First-principles data

SevenNet-l3i5 (machine-learned potential) gives a two-dimensional (2D) nanosheet of GeSe an average in-plane Young's modulus of the sheet of 20.75 N/m.
LDA predicts that a two-dimensional (2D) nanosheet of CdCl2 has an average in-plane Young's modulus of the sheet of 28.76 N/m.
PET-MAD-S 1.6 (machine-learned potential) predicts that a two-dimensional (2D) nanosheet of HgZnCl4 has an average in-plane Young's modulus of the sheet of 11.11 N/m.
MACE-MPA-0 (machine-learned potential) gives a two-dimensional (2D) nanosheet of WTe2 an average in-plane Young's modulus of the sheet of 98.35 N/m.
MACE-MPA-0 (machine-learned potential) predicts that a two-dimensional (2D) nanosheet of HfSeO has an average in-plane Young's modulus of the sheet of 89.17 N/m.
PBE gives a two-dimensional (2D) nanosheet of WMoSTe3 an average in-plane Young's modulus of the sheet of 91.81 N/m.
GFN1-xTB (tight binding) gives a two-dimensional (2D) nanosheet of Si an average in-plane Young's modulus of the sheet of 57.05 N/m.
LDA gives a two-dimensional (2D) nanosheet of InGaSe3 an average in-plane Young's modulus of the sheet of 75.96 N/m.